{"compound": "ZrSc2O5", "space_group": "P-1, #2", "method": "r2SCAN meta-GGA", "calculated minimum direct energy gap [eV]": 4.32}
{"compound": "Ni2BaSi", "space_group": "Pmmn, #59", "method": "r2SCAN meta-GGA", "magnetization M [μ_B/atom]": 0.00}
{"compound": "InPt2Rb4", "space_group": "R-3m, #166", "method": "r²SCAN+rVV10", "magnetization M [μ_B/atom]": 0.00}
{"compound": "Co4Ca3Ge4", "space_group": "I-43m, #217", "method": "r2SCAN meta-GGA", "maximum local magnetic moment [μB]": 1.04, "saturation magnetic polarisation Js [T]": 0.00, "absolute value of the spin polarization at EF [%]": 0.0, "energy change from FM to the most stable non-FM ordering [meV per magnetic atom]": -28.8}
{"compound": "Pb7GeS8", "space_group": "P213", "method": "HSE06 hybrid DFT", "calculated minimum direct energy gap [eV]": 1.66}
{"compound": "In2AsSeI", "space_group": "Pmn21, #31", "method": "r²SCAN+rVV10", "electron density-of-states effective mass [m0]": 0.14, "minimum directional electron effective mass [m0]": 0.13, "effective electron mass mn* in the direction of largest mass [m0]": 0.18, "energy separation to the next conduction band at the CBM [eV]": 1.21, "hole density-of-states effective mass [m0]": 1.94, "effective hole mass mh* along the direction of smallest mass [m0]": 0.40}
{"compound": "LiCuAl", "space_group": "P63/mmc", "method": "r²SCAN, from the optical spectrum", "conduction-electron plasma energy [eV]": 7.07}
{"compound": "BiMg2InO6", "space_group": "R3", "method": "HSE06 hybrid DFT", "magnetization M [μ_B/atom]": 0.00}